Calculated properties

## AlBe2Os2 [P4/mbm, No. 127]
r2SCAN, from the Fermi surface results
average plasma frequency ω_p: 2.53 eV

## OsMoTa2 [Fm-3m, No. 225]
r2SCAN, from the Fermi surface results
average plasma frequency ω_p: 4.27 eV

## SnHf3 [P63/mmc, No. 194]
r2SCAN, from the Fermi surface results
average plasma frequency ω_p: 3.19 eV

## SnAuMg4 [Pnma, No. 62]
r2SCAN, from the Fermi surface results
average plasma frequency ω_p: 4.65 eV